With LAK, we obtain for RbTlGeCl5Br in Imm2 (remark: doubtful: it includes the strain energy of another functional's geometry) a mixing enthalpy with respect to I4mm Rb2GeCl5Br and I4mm Tl2GeCl5Br of -0.742 meV atom⁻¹.